compound & system & theory & remark & result \\
\hline
SiBCN glass (H atomic fraction 8%, model stoichiometry Si28B24N54C8H10) & reaction B-N + H2 → B-H + H-N of one molecule with one B-N bond, at one 1.49 Å bond picked as typical, with the attacked B bonded to 2 N and 1 C, and the leaving N to 1 B and 2 Si at angles of 104° and 129° to the bond, before the molecule comes & r2SCAN+rVV10 & the glass is a bond-switching model & net Bader charge of the boron atom under attack 2.17 e; atoms-in-molecules (AIM) net charge of the leaving nitrogen -2.29 e \\
sp²-bonded amorphous BN & reaction B-N + HF → B-F + H-N of one molecule with one B-N bond, FS of the reaction at a single 1.48 Å bond chosen for low E_TS, 3 N around the attacked B and 3 B around the leaving N, its other bonds at 102° and 143° to this one & r2SCAN+rVV10 & the glass is a bond-switching model; other bonds change too & net Bader charge of the boron atom under attack 2.34 e; atoms-in-molecules (AIM) net charge of the leaving nitrogen -1.93 e; Bader charge q of the F from the incoming molecule -0.85 e; atoms-in-molecules (AIM) net charge of the transferred hydrogen 0.41 e \\
borophosphosilicate glass (BPSG) with 3 B and 2 P atoms per 14 Si atoms (Si28B6P4O75 cell) & reaction B-O + HCl → B-Cl + H-O of one molecule with one B-O bond, at one 1.35 Å bond picked for a low product, with the attacked B bonded to 3 O, and the leaving O to 1 B and 1 Si at an angle of 134° to the bond, with the molecule beside it, before it reacts & r2SCAN+rVV10 & the glass is a bond-switching model & net Bader charge of the boron atom under attack 2.44 e; atoms-in-molecules (AIM) net charge of the leaving oxygen -1.62 e; Bader charge q of the Cl from the incoming molecule -0.37 e; atoms-in-molecules (AIM) net charge of the transferred hydrogen 0.37 e \\